SrCa2LaIr [P4/mmm], Sc substituting for Sr, 16.7% Sc by HSE -> density of states within about 0.4 eV of the Fermi level 0.609 states/eV per atom
Ti2MoRh [Fm-3m] by MS-PBEl -> density of states within about 0.4 eV of the Fermi level 0.804 states/eV per atom
tetragonal Pt$_2$CuAl$_2$ intermetallic [P4/mbm], neutral copper vacancy defect, simulation box of 30 atoms by OFR2 -> density of states within about 0.4 eV of the Fermi level 0.245 states/eV per atom
rhombohedral ScAu$_4$Zn$_2$Al intermetallic [R-3m] by AM05 -> density of states within about 0.4 eV of the Fermi level 0.377 states/eV per atom
orthorhombic La$_5$Ru$_2$Ga intermetallic [Fmmm], yttrium-for-lanthanum substitution (site 1 of 3), 1-in-20 replacement by rev-vdW-DF2 -> density of states within about 0.4 eV of the Fermi level 0.869 states/eV per atom
PtPd3 [I4/mmm] by HSEsol -> density of states within about 0.4 eV of the Fermi level 1.260 states/eV per atom
tetragonal Sr$_2$AuCu$_3$Sn$_4$ intermetallic [P-4m2], neutral tin vacancy defect (site 1 of 3), simulation box of 30 atoms by r2SCAN+SOC -> density of states within about 0.4 eV of the Fermi level 0.403 states/eV per atom
tetragonal magnesium lanthanum silver silicide (MgLaAgSi$_2$) [I-4m2] by HSE -> density of states within about 0.4 eV of the Fermi level 0.323 states/eV per atom
Sr2Pt4NiGa3 [P-4m2] by r²SCAN -> density of states within about 0.4 eV of the Fermi level 0.541 states/eV per atom
tetragonal manganese aluminum silicide (Mn$_2$AlSi) [P4/mmm], neutral aluminum vacancy defect, simulation box of 32 atoms by GGA-PBEsol -> density of states within about 0.4 eV of the Fermi level 0.816 states/eV per atom, spin polarisation near the Fermi level -48.72 %, net spin moment of the cell 21.84 μB, largest spin moment on one atom 2.135 μB
MnNi5Al2 [I4/mmm] by MGGAC -> density of states within about 0.4 eV of the Fermi level 0.589 states/eV per atom, spin polarisation near the Fermi level -34.72 %, largest spin moment on one atom 3.806 μB
orthorhombic Sc$_2$Pd$_5$Al intermetallic [Pbam], platinum-for-palladium substitution (next to 2 Al, 7 Pd and 4 Sc), 1-in-20 replacement by GGA-PBEsol -> density of states within about 0.4 eV of the Fermi level 0.522 states/eV per atom
tetragonal NbMo$_5$Pt$_2$ intermetallic [P-4m2] by rVV10 -> density of states within about 0.4 eV of the Fermi level 1.066 states/eV per atom
hexagonal HfZrAsP [P-6m2], selenium-for-phosphorus substitution, 1-in-8 replacement by r2SCAN+SOC -> density of states within about 0.4 eV of the Fermi level 0.285 states/eV per atom
Ag2CuSbS4 [I-42m], P substituting for S, 1 in 16 by GGA-PBEsol -> density of states within about 0.4 eV of the Fermi level 0.317 states/eV per atom
tetragonal Pt$_3$Ag intermetallic [I4/mmm], lead-for-silver substitution, 20% Pb doping by LDA (VWN) -> density of states within about 0.4 eV of the Fermi level 1.099 states/eV per atom
trigonal Ca$_2$MgCu$_2$ intermetallic [P-3m1], aluminum-for-magnesium substitution, 1-in-6 replacement by GAM (remark: doubtful: it relaxed to a cell whose proportions differ from the given one's by over 8%) -> density of states within about 0.4 eV of the Fermi level 0.688 states/eV per atom
NbCo3Ni3Al [Amm2] by GGA-PBEsol -> density of states within about 0.4 eV of the Fermi level 1.038 states/eV per atom, spin polarisation near the Fermi level -33.01 %, largest spin moment on one atom 0.837 μB
monoclinic molybdenum palladium selenide (MoPdSe$_4$) [P2$_1$/c] by SG4 -> density of states within about 0.4 eV of the Fermi level 0.562 states/eV per atom
tetragonal ScTiRh intermetallic [P4/nmm], iron-for-rhodium substitution, 1-in-8 replacement by r2SCAN+rVV10 -> density of states within about 0.4 eV of the Fermi level 0.863 states/eV per atom
tetragonal Ta$_4$Pt intermetallic [I4/m] by HSEsol -> density of states within about 0.4 eV of the Fermi level 0.578 states/eV per atom
tetragonal zirconium monosulfide (ZrS) [P4/nmm], oxygen-for-sulfur substitution, 1-in-16 replacement by r²SCAN -> density of states within about 0.4 eV of the Fermi level 0.571 states/eV per atom
orthorhombic Ca$_3$Ir$_2$Zn$_3$ intermetallic [Cmcm] by r2SCAN+SOC -> density of states within about 0.4 eV of the Fermi level 0.384 states/eV per atom
Ba3ZrTa2O9 [P4/mmm], neutral Zr interstitial, 30-atom cell by AM05 -> density of states within about 0.4 eV of the Fermi level 0.258 states/eV per atom
trigonal Au$_7$CuSn$_8$ intermetallic [P-3m1], neutral gold vacancy defect (site 2 of 4), simulation box of 48 atoms by r2SCAN+SOC -> density of states within about 0.4 eV of the Fermi level 0.346 states/eV per atom
rhombohedral tantalum niobium titanium carbide (Ta$_2$Nb$_2$TiC$_5$) [R3m], zirconium-for-niobium substitution (site 2 of 2), 1-in-8 replacement by GGA-PBEsol -> density of states within about 0.4 eV of the Fermi level 0.319 states/eV per atom
monoclinic tantalum aluminum boride (TaAlB) [C2/c], carbon-for-boron substitution, 1-in-10 replacement by HSE -> density of states within about 0.4 eV of the Fermi level 0.255 states/eV per atom
monoclinic scandium titanium ruthenium silicide (Sc$_2$TiRu$_3$Si$_3$) [Cm], arsenic-for-silicon substitution (next to 3 Ru, 4 Sc and 2 Ti), 1-in-9 replacement by r²SCAN -> density of states within about 0.4 eV of the Fermi level 0.395 states/eV per atom
tetragonal CaAuGa$_6$ intermetallic [P4/mmm], lithium-for-gold substitution, 1-in-4 replacement by GGA-PBEsol -> density of states within about 0.4 eV of the Fermi level 0.285 states/eV per atom
hexagonal zirconium antimonide (Zr$_5$Sb$_4$) [P6$_3$/mcm] by vdW-DF2 -> density of states within about 0.4 eV of the Fermi level 0.614 states/eV per atom
rhombohedral TaWS$_2$Se$_2$ [R3m] by LDA -> density of states within about 0.4 eV of the Fermi level 0.362 states/eV per atom
monoclinic CaAg$_6$Al$_6$ intermetallic [C2/m], neutral silver vacancy defect (site 2 of 3), simulation box of 26 atoms by optPBE-vdW -> density of states within about 0.4 eV of the Fermi level 0.308 states/eV per atom